Simulation summary

With r2SCAN and r2SCAN+rVV10, we obtain for Cd2Zn2Te3Se in C2, monoclinic a highest polar longitudinal frequency of 219 cm-1.